Formula; System; Functional; Remark; Result
amorphous SiO2 with 4.1 OH per nm²; "F atom (in FXe; bonded to Xe) of reacted XeF2 (split into FXe (on O) and F (on Si)), coverage 0.69 per nm²"; r2SCAN+rVV10; "one small patch, and a learned potential made the glass; the surface is metastable, as it has a lower form; other products may be lower"; "bond length F-Xe 2.00 Å; height above the adsorbate-free surface's top heavy atom 3.3 Å"
amorphous Al2O3 with 7.2 OH per nm²; F atom (bonded to Xe, and to Al of the surface) of intact adsorbed XeF2, coverage 0.90 per nm²; r2SCAN+rVV10; "one small patch, and a learned potential made the glass; the surface is metastable, as it has a lower form; at best metastable, as a reacted form is lower"; "bond length F-Xe 2.13 Å; bond length F-Al (to the surface) 1.94 Å; height above the adsorbate-free surface's top heavy atom -0.2 Å"